Simulation summary

formula & space group & case & theory & result \\
\hline
Pb3GeHg2Te6 & No. 65 & - & r²SCAN & density of states within about 0.4 eV of the Fermi level 0.317 states/eV per atom \\
Y9In3O2 & P-3m1 & +5.4% shear strain between [11-20] and [1-100] & PBEsol & density of states within about 0.4 eV of the Fermi level 0.772 states/eV per atom; energy relative to the unstrained cell 9.284 meV/atom; shear stress 2.366 GPa \\
Co5Al6 & No. 71 & - & r2SCAN+rVV10 & density of states within about 0.4 eV of the Fermi level 0.393 states/eV per atom \\
Ag3TlGa2Se6 & No. 12 & - & HSE06 & density of states within about 0.4 eV of the Fermi level 0.310 states/eV per atom \\